First-principles data

Nb$_{2}$S$_{2}$Se (space group #15) by r²SCAN+rVV10 → ρ$_{calc}$ 5.72 g/cm³, decomposition energy ΔE$_{d}$ (compound minus competing phases) 8 meV/atom, E$_{coh}$ per atom 5.73 eV per atom
B$_{2}$Fe$_{7}$Ho$_{3}$Mn$_{6}$ (space group #191) by r²SCAN (remark: 4f moments left out; the magnetic order is undecided) → maximum magnetic moment on an individual atom 2.90 μB, magnetization 1.55 T, absolute value of the spin polarization at E$_{F}$ 55 %, energy gain of the FM state over the most stable alternative spin configuration 1 meV per magnetic atom
OSeW (space group #61) by r²SCAN+rVV10 → ρ$_{calc}$ 9.63 g/cm³, decomposition energy ΔE$_{d}$ (compound minus competing phases) 85 meV/atom, E$_{coh}$ per atom 5.95 eV per atom
Fe$_{3}$O$_{6}$Ru (space group #206) by r²SCAN+U → B$_{0}$ 211 GPa